Calculated properties

Compound & System & Theory & Bader atomic charge at a single Zr site (distance to defect centre: 2.0 Å) [e] & Bader atomic charge at a single O site (distance to defect centre: 2.4 Å) [e] & Bader atomic charge at a single Zr site (distance to defect centre: 2.6 Å) [e] & Bader atomic charge at a single O site (distance to defect centre: 2.6 Å) [e] & Bader atomic charge at a single O site (distance to defect centre: 2.8 Å) [e] & Bader atomic charge at a single O site (distance to defect centre: 3.0 Å) [e] \\
\hline
m-O2Zr & fluorine incorporated on the oxygen sublattice adjacent to chlorine incorporated on the oxygen sublattice, charge state 0, at the O site coordinated by 3 Zr at 2.05–2.16 Å & r2SCAN & 2.22 & -1.32 & 2.65 & -1.36 & -1.31 & -1.37 \\